1. surface reaction SiH₃Cl* → SiH₂Cl* + H* on silicon-terminated CoSi₂(111) precovered with 0.7 iPr-dad/nm², 1.49 nm² cell, iPr-dad: 1,4-diisopropyl-1,4-diazabutadiene: rev-vdW-DF2 (remark: not checked against measurements) reaction energy relative to isolated adsorbed species, without coadsorbate interactions -1.09 eV